Computed values

[r²SCAN] Am3O3S (R-3): magnetic moment = 2.71 μB/atom
[HSE] Ba3S4I2 (C2/c, No. 15): calculated least direct gap = 3.33 eV, calculated band gap with spin-orbit coupling = 3.24 eV, calculated least direct gap with spin-orbit coupling = 3.32 eV
[r²SCAN] La2Au3Al (Pmm2): electrons per atom (filled shells, La 5d) = 2.2, band centre from the Fermi level (filled shells, La 5d) = -2.64 eV, electrons per atom (filled shells, La 4f) = 0.2, band centre from the Fermi level (filled shells, La 4f) = -2.08 eV, electrons per atom (filled shells, Au 5d) = 9.6, band centre from the Fermi level (filled shells, Au 5d) = -4.94 eV
[r²SCAN] RbAmO2 (R-3m, No. 166): volume = 18.4 Å³/atom